Q: What does r2SCAN+rVV10//rev-vdW-DF2 give for the reaction Ru(hfac)2(CO)2* → Ru(CF3C(O)CC(CF3)O)(hfac)(CO)2* + H* on Ru(0001) precovered with 0.6 hfac per nm² (1.59 nm² cell, hfac: hexafluoroacetylacetonate) (remark: the same calculation in rev-vdW-DF2 missed its lab check on clean surfaces' barriers; an adsorbed state may be short-lived)?
A: The ETS − EIS, with the adsorbed reactant as initial state is 0.90 eV.

Task: estimate the harmonic transition-state theory on r2SCAN+rVV10//rev-vdW-DF2 result for the reaction of adsorbed MoO2Br2 with adsorbed Si to give adsorbed MoO2Br and adsorbed SiBr on Mo(321) pre-covered with 5.4 Si atoms per nm² (surface cell area 1.11 nm²) (remark: the same calculation in rev-vdW-DF2 missed its lab check on clean surfaces' barriers; it may split as it lands; may be too fast, as any rise to the separated fragments isn't counted).
Answer: 200 °C forward rate constant per site at unit coverages, log10(k/s⁻¹) 4.6, 300 °C forward rate constant per site at unit coverages, log10(k/s⁻¹) 6.1 and 400 °C forward rate constant per site at unit coverages, log10(k/s⁻¹) 7.1

Q: What does r2SCAN+rVV10 give for the band of the antisymmetric Hf-O stretch of O bonded to two Hf and Mo (mixed with the skeletal bend at Mo bonded to Cl and five O; skeletal bend at Hf bonded to seven O; one mode per cell) at the reacting site before the step O-H* + O-MoO2Cl* → (O)2MoO2* + HCl (earlier: MoO2Cl2 binds at O-H and loses Cl as HCl) on hydroxylated m-HfO2(001) with 7.6 bridging OH/nm² (cell area 1.1 nm²) (remark: such values missed their lab check in r2SCAN+rVV10; less sure, as it couples to atoms that were held)?
A: The ν̃_harm is 656 cm⁻¹ and the harmonic frequency with H replaced by D is 665 cm⁻¹.

Q: What does r2SCAN give for a substitutional vanadium impurity at the silicon site in sinoite (disilicon dinitride oxide) (N↑ − N↓ equivalent to 2 μB at q = -1 and 3 μB at q = -2) (remark: one charge would lose its carrier to a band; such values missed their lab check)?
A: The ΔE_rel at q = -1, initial geometry q = -2 is 1.05 eV, the S (q = -1, from the q = -2 geometry) is 23, the effective vibrational energy ħΩ of the charge -1 state along the -1/-2 configuration coordinate is 38 meV, the ΔE_rel at q = -2, initial geometry q = -1 is 0.90 eV, the S (q = -2, from the q = -1 geometry) is 20 and the effective vibrational energy ħΩ of the charge -2 state along the -1/-2 configuration coordinate is 36 meV.

Q: What does r2SCAN-D4/SMD//B3LYP-D4 give for H2PO4⁻-induced Si–O scission of Si(NH2)2(OH)-OSiH3 (SiON cluster model) in water (3 additional explicit water molecules, 1 M etchant, associative mechanism) (remark: this method missed its lab check)?
A: The Gibbs free energy of association of the separated reactants into the reactant complex at 25 °C is -0.4 kJ/mol, the ΔG‡(TS1) vs. separated reactants (Si–O formation + H transfer, 25 °C) is 24.1 kJ/mol, the relative Gibbs energy of the intermediate adduct (25 °C, separated reactants taken as zero) is -33.6 kJ/mol, the relative Gibbs energy of TS2 (Si-O cleavage and H transfer, 25 °C, separated reactants = 0) is 25.0 kJ/mol and the Gibbs free energy change from the separated reactants to the product complex at 25 °C is 3.2 kJ/mol.

Q: What does r2SCAN give for polar Pca2₁ Hf0.5Zr0.5O2 with cation-site Y and anion-site F fractions of 12.5% and 6.25% respectively (fully relaxed, one Hf14Zr14Y4O60F4 special quasirandom structure (SQS), single-domain, x_1 along the long axis and x_3 along P, with P referenced to fluorite) (remark: not checked against measurements)?
A: The elastic stiffness coefficient c11 (Voigt notation) is 337 GPa, the elastic stiffness coefficient c22 (Voigt notation) is 375 GPa, the elastic stiffness coefficient c33 (Voigt notation) is 373 GPa, the elastic stiffness coefficient c23 (Voigt notation) is 127 GPa, the elastic stiffness coefficient c13 (Voigt notation) is 102 GPa and the elastic stiffness coefficient c12 (Voigt notation) is 133 GPa.

Q: What does BEEF-vdW on rev-vdW-DF2 geometries give for an ordered monolayer of the phosphonic acid C12H24F3O3P (R-PO(OH)2 → RPO3H* + H*, R = 12,12,12-trifluorododecyl, H* on a surface anion) on pristine (110) surface of rutile TiO2 (coverage 3.49 molecules nm⁻², 2 per surface cell) (remark: not checked against measurements; sensitive to the slab's thickness; protons moved, so the layer isn't quite the equation's product)?
A: The energy of reaction per attached molecule starting from the unfunctionalised substrate and the gas (negative if downhill) is -2.56 eV.

Task: estimate the ωB97X-D3(BJ) result for the product complex of the gas-phase ligand exchange Ti(N(CH3)2)4 + Al(CH3)2Cl → Ti(N(CH3)2)3Cl + Al(N(CH3)2)(CH3)2 (singlet state).
Answer: Ti-N bond length (bond that breaks during the reaction) 2.21 angstrom, Mayer bond order of the Ti–N bond broken in the reaction 0.46, Al-Cl bond length (bond that breaks during the reaction) 4.74 angstrom, Mayer bond order of the Al–Cl bond broken in the reaction 0.00, r_Ti–Cl (bond formed during the reaction) 2.34 angstrom and Mayer bond order (MBO) of the Ti–Cl bond created during the reaction 1.09

Task: estimate the harmonic transition-state theory on r2SCAN+rVV10//rev-vdW-DF2 result for the elementary step *NO → *N + *O on Pt(111) (remark: the same calculation in rev-vdW-DF2 missed its lab check on barriers).
Answer: base-10 logarithm of the forward reaction rate constant in s⁻¹ at 200 °C -9.2, base-10 logarithm of the forward reaction rate constant in s⁻¹ at 300 °C -5.4, base-10 logarithm of the forward reaction rate constant in s⁻¹ at 400 °C -2.7 and log10(k_rev/s⁻¹) at 300 °C, per site at unit coverages -8.1

Task: estimate the PBEsol result for diffusion of the pair of substitutional W and a vacancy on Ti sites along the (131) twin boundary in C54 TiSi2 (with a the shortest axis and c the longest) (remark: not checked against measurements; a lower path may exist).
Answer: migration barrier Em, [10-1] direction 4.82 eV, lowest-direction migration energy relative to bulk -0.68 eV and migration barrier in the easiest direction minus the bulk's, plus the segregation energy -1.72 eV

Task: estimate the r2SCAN result for a substitutional nitrogen impurity at the arsenic site neighboring a gallium-site vacancy in GaAs (gallium monoarsenide) (lowest-energy configuration for each charge state).
Answer: relaxation volume ΔV_rel of the -2 charge state, Fermi energy at the valence band edge -32.0 Å3, relaxation volume for q = -2, EF at the CBM -67.4 Å3, lowest (most negative or least positive) strain derivative of the formation energy among defect orientations, (001) biaxial tension, charge state -2, Fermi level at the valence band maximum 139 meV/%, max. slope of formation energy vs. (001) biaxial tensile strain across orientational variants of the defect, q = -2, EF = VBM 179 meV/%, strain derivative of the defect formation energy for uniaxial stress along [110] (tensile strain positive), charge state -2, EF at the VBM, minimum over defect orientations 39 meV/% and maximum strain derivative of the defect formation energy over orientations, uniaxial tension along [110], charge state -2, Fermi level at the VBM 137 meV/%

Q: What does r2SCAN-D4//ωB97X-D3(BJ) (ωB97X-V for some structures) give for the vapor-phase conversion of Co(CH2CHCH2)(CO)3 and BCl3 into CoCl(CO)3 and BCl2CH2CHCH2 by exchange of ligands (remark: not checked against measurements; part of the path wasn't followed, so the barrier may be higher)?
A: The enthalpy of the singlet transition state for step 2 of 2 relative to the separated reactants at 298 K is 22.7 kJ/mol.

Task: estimate the HSE06 result for a substitutional ruthenium impurity at the aluminum site in tetragonal ordered In0.5Al0.5P (space group P-4m2) (remark: less sure for a partly filled d or f shell).
Answer: (+/0) CTL above the VBM 0.76 eV, donor ionization energy (+/0) 1.50 eV, acceptor ionization energy (0/-) 1.34 eV and (0/-) CTL below the CBM 0.93 eV

Task: estimate the harmonic transition-state theory on r2SCAN+rVV10//rev-vdW-DF2 result for the reaction N2O* → N2* + O* on Rh(111) precovered with 1.9 (EtCp) per nm² (1.57 nm² cell) (remark: the same calculation in rev-vdW-DF2 missed its lab check on clean surfaces' barriers; no saddle was found on the path; the slab's lower magnetic state isn't used).
Answer: base-10 logarithm of the forward reaction rate constant in s⁻¹ at 200 °C 13.0, base-10 logarithm of the forward reaction rate constant in s⁻¹ at 300 °C 13.1, base-10 logarithm of the forward reaction rate constant in s⁻¹ at 400 °C 13.1, log10(k_rev/s⁻¹) at 300 °C, per site at unit coverages -7.6 and log10(sr) at 300 °C, with sr the reactive sticking coefficient without blocking by the layer 0.0

Task: estimate the r2SCAN+rVV10 on rev-vdW-DF2 geometries result for an ordered monolayer of the carboxylic acid C12H25NO2 (R-COOH → RCOO* + H*, R = 11-aminoundecyl, H* on a surface anion) on bare (111)-oriented Cu2O surface (coverage 4.84 molecules nm⁻², 3 per surface cell) (remark: this kind of calculation missed its lab check; such changes were mostly too negative; a non-stoichiometric surface may be more stable; not every molecule is bonded to the surface; protons moved, so the layer isn't quite the equation's product; includes a rearrangement of the surface).
Answer: ΔΦ (vacuum level shift, no band bending) -2.43 eV

Q: What does PBE0-D3(BJ)//ωB97X-D3(BJ) give for the gas-phase abstraction Ti(N(CH3)2)3Cp + CH3 → Ti(CH3NCH2)(N(CH3)2)2Cp + CH4 (remark: the same calculation in ωB97M-V missed its lab check on transition metals' reaction enthalpies)?
A: The heat of reaction ΔH at 298 K is -92.3 kJ/mol.

Task: estimate the LAK on r2SCAN geometries result for an O atom (bonded to 4 In; 3.17 Å from the defect) at interstitial H (charge +1; as a hydroxyl; nearest metals In at 2.7 Å, In at 2.7 Å, In at 2.8 Å, Ga at 3.1 Å and In at 3.5 Å) in amorphous oxide of In and Ga in the atomic ratio 3:1 (remark: such values missed their lab check; a learned potential made the glass; the sign means little, as η is near 1).
Answer: ¹⁷O quadrupole coupling constant (C_Q) 2.97 MHz

Q: What does r2SCAN+rVV10//rev-vdW-DF2 give for CuI* on Al/Cu-terminated η2-CuAl(001), Miller indices in the b < c < a setting (remark: the same calculation in rev-vdW-DF2 missed its lab check on binding energies)?
A: The ΔG_ads (harmonic approximation, 200 °C, 10 Pa) is -2.42 eV, the ΔG_ads (harmonic approximation, 300 °C, 10 Pa) is -2.18 eV and the ΔG_ads (harmonic approximation, 400 °C, 10 Pa) is -1.94 eV.

Task: estimate the transition-state theory on r2SCAN+rVV10 result for an individual Ti adatom on Al(111) at +3% (tensile) in-plane biaxial strain (remark: not checked against measurements).
Answer: adatom hop rate per path along the easy diffusion direction at 25 °C 2.4e+09 s⁻¹, adatom hop rate per path along the easy diffusion direction at 100 °C 1e+10 s⁻¹, adatom hop rate per path along the easy diffusion direction at 250 °C 5.5e+10 s⁻¹ and adatom hop rate per path along the easy diffusion direction at 400 °C 1.4e+11 s⁻¹

Q: What does rev-vdW-DF2 give for Se-for-S substitution in suspended single-layer GeS with puckered (phosphorene-like) structure (remark: depends on the cell's size; its spin or shape changed in this method; such values missed their lab check)?
A: The (+/0) CTL above the VBM is -1.16 eV, the donor ionization energy (+/0) is 2.82 eV and the ε(+1/0) − E_vac is -6.32 eV.

Q: What does HSE06 give for a substitutional calcium impurity at the aluminum site neighboring a substitutional magnesium impurity at the aluminum site in AlN (aluminium nitride) (charge 0, spin 1, about Cs symmetry, nucleus: Al with 4 N at 1.87 to 1.88 Å, 4.86 Å from the atom with the most spin, mean of 2 alike) (remark: the ground state is unsure; the isotropic part lacks core polarization)?
A: The isotropic component of the aluminum-27 hyperfine interaction is -14.0 MHz and the ²⁷Al dipolar hyperfine coupling b (A∥ = a_iso + 2b) is 0.47 MHz.

Task: estimate the r2SCAN+rVV10 on rescaled rev-vdW-DF2 geometries result for interstitial nitrogen just below the Si/Ti-terminated (210) surface of TiSi (axes b < c < a, the most weakly bound atom of an adsorbed layer of 10.3 N atoms/nm² (10 per cell), with the others left on the surface, most stable site up to 2.15 Å deep) (remark: the same calculation in rev-vdW-DF2 missed its lab check on pure metals; the layer reconstructs the surface, and other reconstructions may be lower; reference state: metastable, as a structure with one of the layer's atoms under the surface lies lower).
Answer: energy relative to adsorbed N -0.04 eV

Task: estimate the DD-PBE0 on HSE06 geometries result for a substitutional vanadium impurity at the silicon site neighboring a fluorine interstitial defect in 4H-carborundum (4H polytype, charge -1, spin 1/2, on the hexagonal site of Si, about Cs symmetry, nucleus: Si with 4 C at 1.84 to 1.89 Å, 3.11 Å from the atom with the most spin, mean of 2 alike) (remark: a mean over unlike nuclei or directions).
Answer: Voronoi spin population of the atom 0.004 electrons

Task: estimate the r2SCAN ΔSCF result for a substitutional boron impurity at the magnesium site neighboring a substitutional nitrogen impurity at the oxygen site in MgO (magnesium monoxide) (charge -2, atom: B with 1 N at 1.34 Å and 4 Mg at 2.50 to 2.51 Å, part of the defect) (remark: such values missed their lab check, which had only other elements).
Answer: B 1s core-level shift with respect to B_Mg in the +1 charge state -6.78 eV, initial-state B 1s binding-energy shift with respect to the B_Mg defect with charge +1 -5.96 eV and final-state contribution to the B 1s core-level shift relative to B on the Mg site in charge state +1 -0.82 eV

Q: What does r2SCAN give for a Zn atom (with a share of the trapped electrons; neighbours O at 1.87 Å; nearest metal Zn at 2.45 Å; 3.75 Å from the defect) at an O vacancy holding one H (charge -1; as H on metal; the missing O was bonded to 2 Ga and 1 Zn; nearest metals Ga at 1.6 Å, Zn at 2.0 Å, Ga at 2.9 Å, Zn at 3.0 Å and Zn at 3.3 Å) in amorphous oxide of Ga and Zn in the atomic ratio 1:5 (remark: a learned potential made the glass; metals trap two of the electrons, and in HSE06 such forms are almost never as stable as charge +1)?
A: The Δns in the atomic sphere relative to the same atom without the defect is 0.18.

Task: estimate the ωB97M-V with measured sublimation enthalpies result for the reaction Cu(hfac)2(g) + 3 (CH3)3CNH2(g) → Cu(s) + Hhfac(g) + 3 CH3C(CH2)CH3(g) + 3 HCN(g) + 2 CO(g) + 6 HF(g) (Hhfac: hexafluoroacetylacetone (enol), hfac: hexafluoroacetylacetonate) (remark: this method missed its lab check).
Answer: reaction enthalpy at 298 K 4.89 eV

Q: What does ωB97M-V//ωB97X-D3(BJ) give for the gas-phase addition RuOF4 + N2H4 → Ru(NH2NH)(OH)F4 (remark: not checked against measurements)?
A: The activation enthalpy ΔH‡ at 298 K for the triplet pathway from isolated reactants is -8.5 kJ/mol.

Q: What does r2SCAN give for a substitutional oxygen impurity at the phosphorus site neighboring antisite phosphorus on the indium sublattice in InP (indium monophosphide) (charge +3, C3v symmetry, atom: the defect's P, with 1 O and 3 P as neighbours)?
A: The on-site force constant along the stiffest axis (all other atoms fixed) is 51.3 eV/Å², the second-largest eigenvalue of the single-atom Hessian (all other atoms frozen) is 13.7 eV/Å² and the self-force constant along the softest principal axis with the rest of the lattice frozen is 13.7 eV/Å².

Task: estimate the transition-state theory with Eckart tunneling on ωB97M-V//ωB97X-D3(BJ) result for the vapor-phase conversion of SiF4 and SiCl4 into SiClF3 and SiCl3F by exchange of ligands (remark: not checked against measurements).
Answer: log10 k_HPL at 100 °C (k in cm³/molecule/s) -38.0, log10 k_HPL at 200 °C (k in cm³/molecule/s) -32.9, log10 k_HPL at 300 °C (k in cm³/molecule/s) -29.6 and log10 k_HPL at 400 °C (k in cm³/molecule/s) -27.3

Q: What does rev-vdW-DF2//r2SCAN+rVV10 give for Si(OEt)4 adsorbed on GaN(0001), with NH2 on three in four of the top Ga atoms and NH3 on the rest (molecular adsorbate, areal density 0.95 nm⁻²) (remark: not checked against measurements; the slab has an unscreened polarization field)?
A: The electronic adsorption energy ΔE_ads, exothermic negative is -0.74 eV.

Task: estimate the r2SCAN molecular dynamics result for one impact of a neutral 25 eV N atom on rearranged form of bare β-Si3N4(0001) (incident along the normal, on a line that passes 1.78 Å from N 0.8 Å below the top and 0.46 Å from Si 1.9 Å below the top, slab at 0 K, depths below the host's highest atom, negative above it) (remark: one trajectory, not a mean).
Answer: projectile depth at 0.5 fs -1.71 angstrom, projectile depth at 3.9 fs -1.08 angstrom, projectile depth at 7.3 fs -0.45 angstrom, projectile depth at 10.7 fs 0.17 angstrom, projectile depth at 14.8 fs 0.82 angstrom and projectile depth at 15.3 fs 0.87 angstrom

Task: estimate the r2SCAN with HSE06 band edges result for a substitutional vanadium impurity at the aluminum site in rhombohedral lanthanum aluminum oxide (remark: less sure for a partly filled d or f shell; r2SCAN misplaces the host's 4f levels; the host's gap may be too narrow; this method missed its lab check).
Answer: (2+/+) CTL above the VBM 2.15 eV, (2+/+) CTL below the CBM 3.17 eV, (+/0) CTL above the VBM 3.03 eV, donor ionization energy (+/0) 2.29 eV, acceptor ionization energy (0/-) 4.22 eV and (0/-) CTL below the CBM 1.09 eV